At the harmonic transition-state theory on optB88-vdW//rev-vdW-DF2 level, the reaction Rh(EtCp)(chd)* → Rh(cyclo[C(CHCH3)CHCHCHCH])(chd)* + H* on Rh(111) precovered with 7.6 O per nm² (1.57 nm² cell, chd: 1,3-cyclohexadiene) (remark: the same calculation in rev-vdW-DF2 missed its lab check on clean surfaces' barriers; the layer rearranges into a lower form than its reference; includes a transfer of charge that depends on the cell, and is probably overstated; the layer has a lower arrangement that the search missed; the barrier may be too high, as the path starts above the reactants' lowest state; counts from the reactant's rearranged layer; the top may be too high, as its layer is in a higher form than the reactant's; the search may have missed a lower arrangement of the layer; may be too fast, as any rise to the separated fragments isn't counted) shows a lg(k_fwd/s⁻¹) at 200 °C of 3.2, a lg(k_fwd/s⁻¹) at 300 °C of 4.8 and a lg(k_fwd/s⁻¹) at 400 °C of 5.9.